First-principles data

## monoclinic BiSbTe<sub>3</sub> (space group #10), indium-on-antimony substitution (In<sub>Sb</sub>), atomically ordered alloy, each species in equilibrium with its pure elemental phase
rev-vdW-DF2 with HSE06 band edges results
remark: an unsure finite-size correction; not checked against measurements
formation energy with the Fermi level at midgap: -0.25 eV
preferred defect charge q with the electron chemical potential at mid-gap: 0.00 e

## tetragonal ordered Mg<sub>0.5</sub>Zn<sub>0.5</sub>Se (space group #115), copper-on-zinc substitution (Cu<sub>Zn</sub>), atomically ordered alloy, each species in equilibrium with its pure elemental phase
hybrid DFT (HSE06) results
remark: not checked against measurements
formation energy with the Fermi level at midgap: 1.54 eV
preferred defect charge q with the electron chemical potential at mid-gap: -1 e
ΔE<sub>f</sub>(q = +1) with the Fermi energy at the VBM: 1.97 eV
ΔE<sub>f</sub>(q = 0) with the Fermi energy at the VBM: 2.00 eV
ΔE<sub>f</sub>(q = -1) with the Fermi energy at the VBM: 3.01 eV